Computed values

| compound | system | functional | remark | core-level I 3d5/2 binding-energy shift (relative to I bonded to Si in gaseous SiH2I2) [eV] | initial-state part of the I 3d5/2 shift (relative to I bonded to Si in gaseous SiH2I2) [eV] | final-state (screening) part of the I 3d5/2 shift (relative to I bonded to Si in gaseous SiH2I2) [eV] |
|---|---|---|---|---|---|---|
| bare β-Si3N4(0001) | I atom (bonded to Si of the surface) of reacted SiH2I2 (split into H2ISi (on N and Si) and I (on Si)), coverage 0.67 per nm² | r2SCAN ΔSCF on r2SCAN+rVV10 geometries | not checked against measurements; the surface is metastable, as it has a lower form; other products may be lower | -1.22 | -0.01 | -1.21 |